At the DD-PBE0 level, Au substituting for Ag in Cs3KAg2Sb2 (space group Pm) (1 in 8) shows a calculated largest spacing between adjacent energy levels near the Fermi level of 1.857 eV and a calculated energy separation between the highest filled and lowest empty states of 1.857 eV.
At the DFT-HSE06 level, a (110) film of Nb2IrPd (about 8 Å thick, with Ti for the outermost Nb) shows a calculated band gap Eg of 0.0 eV.